Task: estimate the HSE06+D3(BJ) result for Zr_Ti (site 1 of 2) in HfTi4Se8Te2 (P-3m1, no. 164) (1 in 12).
Answer: substitutional energy -0.70 eV

Q: What does r2SCAN meta-GGA give for Ir_Ga in Ti2GaC MAX phase (P6_3/mmc, no. 194) (1 in 8)?
A: The substitutional energy is 0.95 eV.